First-principles data

| Crystal | Space group | Functional | Effective mass of electrons [m_e] |
|---|---|---|---|
| orthorhombic K2EuMgSb2 | Pmc2_1 | r2SCAN+rVV10 | 0.52 |
| tetragonal Ca8Zn3CoSi8O28 | P-4 | r2SCAN+U | 0.49 |
| monoclinic In(TeO3)Br | P2_1/c | r2SCAN+rVV10 | 0.97 |
| rhombohedral HgIn2NpBr6 | R3 | r2SCAN+rVV10 | 38.00 |
| orthorhombic RbScF4 | Cmcm | r2SCAN meta-GGA | 2.00 |
| α-CsB5O8 | - | r2SCAN meta-GGA | 0.55 |
| monoclinic Ba2CdO2I2 | C2/m | r2SCAN+rVV10 | 0.42 |
| trigonal Mn2AtCl3 | P-3m1 | r2SCAN+U+rVV10 | 1.70 |
| tetragonal Ca2ZnN2 | I4/mmm | r2SCAN meta-GGA | 1.20 |
| Na2Nb2MoS6 | R32 | r2SCAN meta-GGA | 0.72 |
| LiTl2AgTe4 | I-4 | r2SCAN+rVV10 | 0.09 |
| orthorhombic Bi3AlSe6 | Cmc2_1 | r2SCAN+rVV10 | 0.32 |